First-principles data

formula & space group & case & theory & remark & result \\
\hline
trigonal TiMoN$_{2}$ & #164 & (0001) in-plane biaxial strain of +1% & DFT-r2SCAN & - & average Fermi velocity 3.425 10⁵ m/s; total energy per atom referenced to zero strain 3.524 meV/atom; mean biaxial stress (tension positive) 6.100 GPa \\
L12 HfAl$_{3}$ & #221 & - & DFT-PBEsol & doubtful & average Fermi velocity 7.682 10⁵ m/s \\
tetragonal ScAlAs$_{2}$ & #123 & - & DFT-PBEsol & - & average Fermi velocity 5.923 10⁵ m/s; G$_{H}$ 44.21 GPa; E$_{Hill}$ 113.5 GPa; C11 155.6 GPa; C12 73.79 GPa; C13 40.00 GPa \\
CuW3 & Fm-3m & - & DFT-PBEsol & doubtful & average Fermi velocity 2.589 10⁵ m/s \\
Te & Pm-3m & -3.6% biaxial strain in the (001) plane, other dimensions held & DFT-PBE & - & average Fermi velocity 15.83 10⁵ m/s; mean biaxial stress (tension positive) -5.674 GPa \\
HfN & P63/mmc & started as NiAs type & DFT-r2SCAN & doubtful & average Fermi velocity 5.805 10⁵ m/s \\
B2 AlPd & Pm-3m & - & PBE+SOC & doubtful & average Fermi velocity 9.919 10⁵ m/s \\
InAs & P4/mmm & on the lattice of InSb & vdW-DF-C09 & doubtful & average Fermi velocity 10.22 10⁵ m/s \\
trigonal Ag$_{2}$AuAl & #156 & at a pressure of 2.5 GPa & BLYP & doubtful & average Fermi velocity 10.01 10⁵ m/s \\
rhombohedral CuIn & #166 & - & DFT-PBEsol & doubtful & average Fermi velocity 10.48 10⁵ m/s \\
trigonal AuTlAsCl & #156 & at a pressure of 4 GPa & DFT-r2SCAN & doubtful & average Fermi velocity 2.935 10⁵ m/s \\
tetragonal AuBiO$_{2}$ & #99 & - & DFT-PBE & - & average Fermi velocity 2.329 10⁵ m/s \\
trigonal HfWN$_{2}$ & #164 & - & AM05 & doubtful & average Fermi velocity 3.944 10⁵ m/s \\
cubic YCd & #221 & at the lattice parameters of YZn & DFT-r2SCAN & - & average Fermi velocity 3.671 10⁵ m/s \\
Ag & Im-3m & - & vdW-DF-cx & - & average Fermi velocity 13.99 10⁵ m/s; C11 107.2 GPa; C12 114.3 GPa; C44 72.94 GPa \\
B2 CoAl & #221 & - & revPBE & doubtful & average Fermi velocity 2.894 10⁵ m/s \\
tetragonal ScNbMnCo & #99 & at the lattice parameters of ScVMnCo & DFT-PBEsol & - & average Fermi velocity 2.820 10⁵ m/s \\
CsCl-type IrAl & - & - & SCAN & - & average Fermi velocity 4.709 10⁵ m/s \\
ZrN & P63/mmc & +0.5% uniaxial strain along [0001] & AM05 & doubtful & average Fermi velocity 4.753 10⁵ m/s \\
L10 NiCu & - & - & DFT (LDA) & - & average Fermi velocity 2.749 10⁵ m/s; orientationally averaged unscreened plasma frequency 5.634 eV; in-plane Drude plasma frequency 5.881 eV; Drude plasma frequency for light polarized along c 5.106 eV; direction-averaged ρλ 6.808 10⁻¹⁶ Ω m²; ρλ perpendicular to the c-axis 6.047 10⁻¹⁶ Ω m² \\
L12 Pt$_{3}$Zn & - & uniaxial strain ∥ [001]: +2% & AM05 & doubtful & average Fermi velocity 4.064 10⁵ m/s \\
cubic YGa$_{3}$ & #221 & - & DFT (LDA) & doubtful & average Fermi velocity 7.993 10⁵ m/s \\
rhombohedral PtCoOSe & #160 & - & PW91 & - & average Fermi velocity 2.877 10⁵ m/s \\
L12 PdCu$_{3}$ & #221 & - & DFT-r2SCAN & doubtful & average Fermi velocity 7.299 10⁵ m/s \\